DFT results

Q: What does WC give for Nb3Mo3Ni2 (P4mm)?
A: The density of states within about 0.2 eV of the Fermi energy is 0.956 states/eV per atom.

Q: What does AK13 give for MgK2SiTeSe3 (Cm)?
A: The hole conductivity effective mass (directional harmonic mean) is 1.090 mₑ and the optical transition energy (median) is 7.115 eV.

Q: What does OFR2 give for ReTiSe4 (Cmmm)?
A: The ΔE_f is -0.50 eV atom⁻¹.

Task: estimate the PBEsol+DMFT result for NbSn2S3Te2Se (Cm).
Answer: largest lasting magnetic moment of any d shell in the paramagnetic regime 0.237 μB, largest instantaneous d-shell magnetic moment 1.689 μB and quasiparticle mass enhancement 1.107

Task: estimate the HSE06 result for Ti5Al2C3 (R-3m).
Answer: density of states within about 0.2 eV of the Fermi energy 0.231 states/eV per atom

Task: estimate the DD-r²SCANH result for Rn (Im-3m).
Answer: calculated band gap 8.27 eV

Q: What does PBEsol give for HgGa4As4Se (R3m) (+1.2% [1-100] uniaxial strain)?
A: The volume per atom is 23.9 Å^3/atom.

Q: What does HSE06+D3 give for ZrTeFI (P1)?
A: The relative energy taking the R3m atomic ordering with 40% unlike-species pairs as zero is 11.11 meV per atom.

Task: estimate the rVV10 result for C10H24Cu2N4O8 (P-1) (at p = 0.5 GPa) (remark: not the ground state).
Answer: minimum optical phonon frequency ω_min at the Γ point (imaginary modes negative) 61.66 cm⁻¹

Q: What does MACE-MPA-0 (machine-learned potential) give for AlMo3 (Immm)?
A: The bulk modulus B is 240 GPa.

Task: estimate the MS1 result for CaAt2 (P-3m1) (+2% biaxial strain in the (0001) plane).
Answer: hole conductivity effective mass (directional harmonic mean) 0.627 mₑ

Q: What does r2SCAN give for AuSnBi (C2)?
A: The volume per atom is 27.2 Å^3/atom.

Q: What does rev-vdW-DF2 give for SnPbSSe (Pm)?
A: The average distance from the Pb site to its 3 nearest neighbors is 2.865 angstrom.

Q: What does HSE06 give for CdPb2ZnO4 (Imm2) (at 2.5 GPa)?
A: The calculated smallest direct gap is 2.536 eV and the hole conductivity effective mass (directional harmonic mean) is 1.078 mₑ.

Task: estimate the r2SCAN result for Nb2TiTa2C5 (R3m) (at p = 2 GPa).
Answer: density of states within about 0.2 eV of the Fermi energy 0.295 states/eV per atom

Q: What does r2SCAN give for Ga2InAs2Sb (P3m1) (remark: doubtful: differences from other cells or methods may come from unequal k-meshes, smearings or other settings)?
A: The bulk modulus B is 58 GPa.